Simulation summary

Pd5Sc2Ti [Pbam] / r²SCAN / ⟨V_Bader⟩(Sc) 10.1 Å³ / ⟨V_Bader⟩(Ti) 10.0 Å³ / ⟨V_Bader⟩(Pd) 19.9 Å³
Br6FeIr [P-31c] / r²SCAN+U+rVV10 / largest spin magnetic moment in an atom-centered sphere 3.98 Bohr magnetons
4H-Au [P6_3/mmc] / r²SCAN / reflectivity at 450 nm 51 % / reflectivity at 550 nm 51 % / reflectivity at 633 nm 85 % / reflectivity at 650 nm 89 %
F8MoRbSn2 [P-1] / r²SCAN+U / distance between the nearest molybdenum and fluorine atoms 2.05 Å / distance between the nearest tin and fluorine atoms 2.16 Å / distance between the nearest rubidium and fluorine atoms 2.71 Å